Calculated properties

formula & space group & functional & volume-normalized absorption cross section of a small nanosphere in water (400–700 nm) [μm²/μm³] & volume-normalized absorption cross section of a small nanosphere in water (700–1350 nm) [μm²/μm³] \\
\hline
Th₅Sc₃ & P4/mmm & r²SCAN & 9.3 & 2.6 \\
Zr₃Ru₂ & P4/mmm & r²SCAN & 11 & 4.6 \\
Nb₆GeSb & Pm-3 & r²SCAN & 10 & 3.7 \\
NbW₂Cr & F-43m & r²SCAN & 9.8 & 4.2 \\
ScNb2Ga4 & I4/mmm & r²SCAN & 12 & 5.7 \\
Ta4Nb2C5 & C2/m & r²SCAN & 14 & 4.0 \\
LaAg2Bi2 & Cmcm & r²SCAN+rVV10 & 15 & 6.7 \\
Ti3Pd5 & Ibam & r²SCAN & 10 & 4.7 \\
MgHfB₄ & P6/mmm & r²SCAN & 16 & 10 \\
Y₃Ag₄Sn₄ & Immm & r²SCAN & 12 & 5.0 \\
MgIrAs & P-62m & r²SCAN & 17 & 4.2 \\
Li₂ZrGeTe₄ & P2/m & r²SCAN+rVV10 & 8.5 & 2.3 \\
La₁₂Ni₆Au & Im-3 & r²SCAN & 19 & 4.2 \\
ZrTi2Rh2In3 & Amm2 & r²SCAN & 13 & 4.0 \\
Mg₂Ag₃ & I4/mmm & r²SCAN & 20 & 1.3 \\
CaCu₄Ge₂ & R-3m & r²SCAN & 28 & 4.1 \\
Y2Au5Zn5 & Pmmm & r²SCAN & 25 & 3.9 \\
La₆Ni₂Al & Immm & r²SCAN & 17 & 4.4 \\
Ca2Rh2As & C2/c & r²SCAN & 18 & 4.2 \\
Zr₃Si & Pnma & r²SCAN & 15 & 4.9 \\
Y₆Si₂AsTe₃ & C2/m & r²SCAN+rVV10 & 13 & 4.5 \\
La₂Pd₆B & P-3m1 & r²SCAN & 12 & 4.7 \\
Sr₃Pd₂Pt₂Ga₄ & P-3m1 & r²SCAN & 30 & 7.6 \\
MoFe2Rh5 & I4/mmm & r²SCAN & 6.6 & 1.9 \\
PdAgGa₃ & C2/m & r²SCAN & 13 & 3.5 \\
CaYCu2 & P4/mmm & r²SCAN & 32 & 6.9 \\
Au₂Zn₃Al & Cmcm & r²SCAN & 14 & 5.1 \\
Y₂MgIn & P4/mmm & r²SCAN & 17 & 4.0 \\
Zr₄SnGeC₂ & P-6m2 & r²SCAN & 14 & 6.4 \\
BaSnBi & Immm & r²SCAN+rVV10 & 14 & 10 \\
La₂YMg₆ & P6/mmm & r²SCAN & 19 & 4.7 \\
Y₃Au₄Al₂ & C2/m & r²SCAN & 26 & 5.6 \\